Computed values

Crystal, Symmetry, System, Theory, Result, experiment
tausonite (STO), -, "neutral Ti-on-Sr antisite defect, supercell of 40 atoms", r²SCAN, net spin moment of the cell 1.997 μB; largest spin moment on one atom 1.671 μB, -
CoZnO₃, "R3̄, no. 148", "neutral Co monovacancy, supercell of 40 atoms", PBE, net spin moment of the cell 11 μB; largest spin moment on one atom 0.988 μB, -
O3-NaCoO2, R-3m, "(11-20) surface, 5.8 Å film", r2SCAN+rVV10, theoretical band gap 0.54 eV, -
L12 PdCu3, Pm-3m, -, PBE, energy of formation -0.10 eV/atom, -
Ru₂Co₃Si₅, "P4/mmm, no. 123", -, PBE, density of states within about 0.4 eV of the Fermi level 0.531 states/eV per atom, -
Sc₂InAlO₆, "R3, no. 146", "substitutional Pb on the Al site, substitution level 1/4", r²SCAN, net spin moment of the cell 1 μB; largest spin moment on one atom 0.144 μB, -
zinc-blende cadmium sulphide, -, -, WC, theoretical band gap 1.21 eV, "band gap = 2.42 eV (sphalerite, 298 K)"
BaCaZr₂O₆, "I4̄2m, no. 121", -, PBE0@PBE, theoretical band gap 6.28 eV, -